Calculated properties

MgBe7S5Se3 [#156] was studied in r²SCAN, where its mean electron effective mass equals 0.51 electron masses.

Na4BaP2 [#166] was studied in PBEsol, where its mean electron effective mass equals 0.13 electron masses.

Within HSE06, NaLu2NbO6 [#146] (remark: doubtful) is found to have a mean electron effective mass of 2.67 electron masses.

CaMg3Sb2N6 [P1] was studied in LDA, where its mean electron effective mass equals 0.22 electron masses.